Calculated properties

[DFT (r2SCAN)] Co3Al3Ta2 (space group C222, #21) (remark: doubtful: the cell and its end members may not have kept one structure): enthalpy of mixing ΔH_mix from the I4/mmm end members TaAl3 and TaCo3 = 109.4 meV atom⁻¹